| compound | functional | remark | result |
|---|---|---|---|
| scandium atom replacing tungsten in a free-standing 2H-WS2 monolayer | r2SCAN+rVV10 | not checked against measurements | neutral-state formation energy with hcp scandium and body-centred cubic tungsten as the reference phases 0.00 eV |
| an adatom of Si on free-standing monolayer 2H-MoS2 | rev-vdW-DF2 | not checked against measurements | formation energy when neutral (from diamond-structure Si) 3.09 eV |